First-principles data

We ran hybrid DFT (HSE06) on Mg$_2$CdSe$_2$Te in Cmc2$_1$ and found that its computed smallest direct gap is 2.769 eV. When Sc4Ga3N7 in R3m is calculated with HISS, the computed smallest direct gap is 2.883 eV. When B$_3$N$_2$P in I$\bar{4}$m2 is calculated with DFT (LDA), the computed smallest direct gap is 1.596 eV. When Ga$_2$AlP$_3$ in I$\bar{4}$m2 ((001)-plane biaxial strain: +2%) is calculated with DD-r²SCANH, the computed smallest direct gap is 2.257 eV.